r2SCAN-D4//ωB97X-D3(BJ) gives the gas-phase ligand exchange IrF6 + AlCl3 → IrClF5 + AlCl2F (remark: not checked against measurements; strong spin-orbit coupling is left out) an activation enthalpy ΔH‡ at 298 K (quartet pathway, relative to isolated reactants) of 70.8 kJ mol⁻¹.
HSE06-D3(BJ)//r2SCAN+rVV10 with a ωB97M-V cluster correction gives the reaction N-H* + SiH2Cl2 → N-SiHCl2* + H2 (first ligand exchange) on β-Si3N4(0001) surface with 6.0 NH2/nm² and 6.0 NH/nm² (1.50 nm² supercell) (remark: not checked against measurements; other bonds change too) a reaction energy from separated reactants to separated products of -1.07 eV, an energy of the adsorbed products relative to the separated reactants, prior to desorption of -1.14 eV and an energy cost of releasing the product molecule from the surface into the gas phase of 0.07 eV.
r2SCAN+rVV10 on rescaled rev-vdW-DF2 geometries predicts that a single Hf-for-Ni substitution 0.5 Å under the mixed Ni–Si termination of NiSi(111) (cell edges b₀ < a₀ < c₀) (remark: the same calculation in rev-vdW-DF2 missed its lab check on pure metals; metastable, as a structure with a displaced host atom lies lower; reference state: metastable, as a structure with a displaced host atom lies lower) has a segregation energy relative to the equivalent site 4.0 Å below the surface (negative if this site is favored) of -2.00 eV.
r2SCAN gives Mo at the Sn position (MoSn) in rutile tin(IV) oxide (space group P42/mnm, #136) (defect charge of +2) (remark: such values missed their lab check) a ΔEB(O 1s) relative to the perfect crystal (initial state, mean of 4 atoms 1.9 Å from the defect centre) of 1.56 eV, a ΔEB(O 1s) relative to the perfect crystal (initial state, mean of 2 atoms 2.0 Å from the defect centre) of 1.29 eV and a ΔEB(O 1s) relative to the perfect crystal (initial state, mean of 4 atoms 3.6 Å from the defect centre) of 0.62 eV.
transition-state theory on RPBE//r2SCAN+rVV10 predicts that the reaction PH3(g) → PH2* + H* (dissociative adsorption) at neighbouring atoms of two dimers in one row (bare Si and bare Si) on unpassivated, adsorbate-free Si(001) surface, 2×1 (2.36 nm² surface cell) (remark: r2SCAN+rVV10 missed its lab check on barriers; the path was followed in a higher electronic state) has a log₁₀ of the first-order rate constant for reaction from the adsorbed state, in s⁻¹, at 400 °C of 10.1, a log₁₀ of the first-order rate constant for reaction from the adsorbed state, in s⁻¹, at 600 °C of 10.7, a log₁₀ of the first-order rate constant for reaction from the adsorbed state, in s⁻¹, at 800 °C of 11.0 and a log₁₀ of the first-order rate constant for reaction from the adsorbed state, in s⁻¹, at 1000 °C of 11.3.
r2SCAN + Landauer transport gives the hcp Ru(0001) / C40 VSi2(0001) junction (listed from the bottom up, matched at 3:1 surface cells, strained by up to 1.7%, close-packed rows parallel) (remark: this method missed its lab check on sharp joins of pure metals; an idealized interface) a resistance–area product (RA) of 2.81 fΩ m², a mean electron reflection probability for incidence from the lower Ru of 87.0 %, a mean electron reflection probability, upper VSi2 side of 39.3 % and a ballistic Landauer conductance per unit area of 0.2251 ×10¹⁵ S/m².
a collision-limit estimate on r2SCAN-D4//PBE0-D3(BJ) predicts that the gas-phase reaction SiMe4 → SiMe3 + Me (remark: not checked against measurements) has a log10(k∞,max/s⁻¹) at 200 °C of -20.2, a log10(k∞,max/s⁻¹) at 300 °C of -13.3 and a log10(k∞,max/s⁻¹) at 400 °C of -8.5.
B3LYP-D4/C-PCM with 12 explicit outer waters predicts that [Ge(H3SiO4)(OH)4]⁻(aq) (trigonal bipyramidal, singlet, ligand bound by 1 O, protonated at O ×3; ligand, in any protonation state: silicate) has an average distance between Ge and the ligand's coordinating O of 1.888 angstrom, a Ge–O(H) bond length (avg.) of 1.842 angstrom, a hydrogen-bond number NHB (donor: solute, acceptor: outer waters) of 4 and a total number of HBs accepted from the outer solvating waters of 7.
harmonic transition-state theory on RPBE//rev-vdW-DF2 predicts that the reaction CHCHC* + O* → CCHC* + OH* on the Rh(111) surface has a base-10 logarithm of the per-site forward rate constant in s⁻¹ at 200 °C and unit coverages of -1.9, a base-10 logarithm of the per-site forward rate constant in s⁻¹ at 300 °C and unit coverages of 0.8, a base-10 logarithm of the per-site forward rate constant in s⁻¹ at 400 °C and unit coverages of 2.7 and a base-10 logarithm of the per-site reverse rate constant in s⁻¹ at 300 °C and unit coverages of 5.3.
r2SCAN predicts that polar orthorhombic (Pca21) Hf0.5Zr0.5O2 with Ce on 6.25% of the cation sites ((001) film at +1% biaxial strain, one quasi-random Hf15Zr15Ce2O64 cell, uniform polarization reversal with the polar and spacer layers swapping roles) (remark: not checked against measurements; the band's highest image may be no saddle) has an activation barrier for ferroelectric switching of 53.0 meV per formula unit.
r2SCAN+rVV10//rev-vdW-DF2 predicts that CH3C(CH2)CH3* → CH3C(CH)CH3* + H* on Mo(110) (remark: not checked against measurements) has a reaction energy with each species adsorbed separately of -0.45 eV.
transition-state theory on ωB97M-V//PBE0-D3(BJ) predicts that the gas-phase reaction Sn(OMe)4 + HF → SnF(OMe)3 + MeOH (remark: not checked against measurements; the saddle lies below the separated products; the reactants first form a complex; the barrier from the reactants' complex may be much higher) has a log10 of the effective first-order rate constant in s⁻¹ for 100 Pa of coreactant at 200 °C of 6.6, a log10 of the effective first-order rate constant in s⁻¹ for 100 Pa of coreactant at 300 °C of 5.9 and a log10 of the effective first-order rate constant in s⁻¹ for 100 Pa of coreactant at 400 °C of 5.5.
r2SCAN with HSE06 band edges predicts that In at the Zr position (InZr) in hafnium zirconate (space group Cmmm, #65) (remark: a further charge may be stable; this method missed its lab check) has a most positive stable charge of 0.00 e and a lowest charge state that is stable of -1 e.
ωB97M-V//r2SCAN+rVV10 gives HI adsorbed on hydroxylated anatase TiO2(001), with 4.7 terminal OH per nm² (coverage 0.78 per nm², reacted: split into I (on Ti) and H (on O), 1 I-H bond opened) (remark: not checked against measurements; the real surface's reconstruction is left out; other products may be lower) a reaction energy for chemisorption from the gas, with reaction at the surface (negative = exothermic) of -0.86 eV.
HSE06 predicts that Pca2₁ Hf0.5Zr0.5O2 with Y on 3.12% and Ta on 3.12% of the cation sites (σ = 0, single SQS configuration, Hf15Zr15YTaO64) has a mean strain-clamped static permittivity, electronic plus ionic of 23.0, a long-axis (a) static dielectric constant, strain-clamped of 19.9, a static dielectric tensor component ε22 at constant strain of 25.0 and a low-frequency dielectric constant along [001], the polar axis, at constant strain of 24.1.
RPBE on r2SCAN+rVV10 geometries gives the IrAl(110)/w-AlN(0001)/IrAl(110) heterostructure under short-circuit boundary conditions (8 cation planes thick, CsCl-type IrAl strained to fit the film, abrupt single-domain model, polarized from bottom to top, with one N moved from the film's outermost layer into the electrode at the bottom interface, one per 83 Å², neutral cell) (remark: not checked against measurements; the electrode is strained by up to 5.8%; an electrode reconstructed) a reaction energy for nitrogen transfer from the film into the electrode of 3.82 eV.
r2SCAN+rVV10 predicts that the reaction [C2H5S]* + MoCl5 → Cl* + [C2H5S]MoCl4 at a full inhibitor layer of ethanethiol (bound by EtSH + OH* → C2H5S* + H2O; 4.5 per nm²) on amorphous Al2O3 with 7.2 OH per nm² (1.11 nm² cell) (remark: not checked against measurements; from a constrained structure, not a true saddle; one patch of a glass that a learned potential made; the slab has a lower form) has an energy of the transition state with respect to the separated reactants of -0.89 eV and an Ea from the adsorbed state of 0.30 eV.
r2SCAN gives the Si solute–vacancy exchange jump into a neighboring Al site of aluminium (space group Fm-3m, #225) (2.83 Å hop along (0, 0.5, 0.5) in fractional coordinates) (remark: not checked against measurements) an energy barrier Eb of 0.61 eV.
r2SCAN on r2SCAN+rVV10 geometries gives the adsorbed product of the step MoF6 → MoF5* + F* on clean (100) surface of TiN (adsorbed at an areal density of 0.86/nm²) (remark: the program warned about the relaxation's electronic state; may be in another magnetic state; the product may have lower forms) a work function of the adsorbate-covered surface of 4.98 eV.
r2SCAN + spin-orbit coupling + Boltzmann transport with a constant mean free path gives ZrAu4 (space group Pnma, #62) (r2SCAN-relaxed structure, b < a < c) (remark: the same calculation in r2SCAN missed its lab check) an apparent carrier density 1/(e·abs(⟨RH⟩)) at 295 K of 2.87 ×10²² cm⁻³ and a Hall mobility at 295 K normalized to a 1 nm mean free path of 0.965 cm²/Vs.
a collision-limit estimate on ωB97M(2)//PBE0-D3(BJ) predicts that the gas-phase reaction SbMe2 → SbMe + Me (remark: not checked against measurements) has a log10(k∞,max/s⁻¹) at 200 °C of -7.9, a log10(k∞,max/s⁻¹) at 300 °C of -3.5 and a log10(k∞,max/s⁻¹) at 400 °C of -0.5.
PBEsol gives randomly placed Al atoms on Ru sites in RuAl (space group Pm-3m) (6.1 per 100 lattice sites, or 12% of the Ru sites) a typical Ru–Ru nearest-neighbor distance of 2.97 angstrom, a typical dNN(Ru→Al) of 2.50 angstrom and a typical Al–Al nearest-neighbor distance of 2.71 angstrom.
scalar-relativistic Hartree-Fock gives an isolated pair of neutral Rb and Ba atoms (lowest electronic state found, relative to the separate atoms) (remark: not checked against measurements) an interaction energy at a separation of 2.4 Å of 5.099 eV, an interaction energy at a separation of 2.6 Å of 3.305 eV, an interaction energy at a separation of 2.8 Å of 2.243 eV, an interaction energy at a separation of 3 Å of 1.582 eV, an interaction energy at a separation of 3.25 Å of 1.055 eV and an interaction energy at a separation of 3.5 Å of 0.715 eV.
RPBE//r2SCAN+rVV10 predicts that the reaction PH3(g) → PH2* + H* (dissociative adsorption) at the two atoms of one dimer (bare Si and bare Si) on clean Si(001)-(2×1) with one subsurface Sn atom just below the reaction site (2.36 nm² surface cell) (remark: r2SCAN+rVV10 missed its lab check on barriers; the adsorbed state is at another site) has an activation barrier from the adsorbed state of 0.69 eV.